First-principles data

According to PBEsol, SrMgS2O8 [#164] (remark: doubtful) has a mh* (harmonic average over directions) of 2.320 m0.
At the r²SCAN level, Ca3MoO6 [#146] (remark: doubtful) shows a mh* (harmonic average over directions) of 4.941 m0.